DFT results

1. rutile SnO2, Sn-site In, charge +1, spin 1, about C2v symmetry, nucleus: Sn with 6 O at 2.01 to 2.18 Å, 2.18 Å from the atom with the most spin, mean of 2 alike: HSE06 (remark: the isotropic part lacks core polarization) isotropic component of the tin-119 hyperfine tensor 54.6 MHz, axial component b of the tin-119 hyperfine tensor (A∥ = A_iso + 2b) 2.79 MHz